First-principles data

[DFT (PBEsol)] Ag substituting for Al at the Σ5 (310)[001] symmetric tilt grain boundary in θ-CuAl2, 1.1 solute atoms per nm² (remark: not checked against measurements; may include another fault beside the boundary): segregation energy from the same sort of site in bulk CuAl2 (negative if bound) (most stable site) = -0.43 eV